Calculated properties

M-phase (P21/c) HfO2 (001) film with 6 layers of metal ions and vacuum on both sides, dopants in the second cation layer: 2 Sc for Hf and 1 O vacancy in a bare 2×1 cell of 53 Å² / r²SCAN on r²SCAN+rVV10 geometries (remark: the same calculation in r2SCAN+rVV10 missed its lab check) / scandium segregation energy relative to the mid-slab position, negative values favorable: -0.109 eV per Sc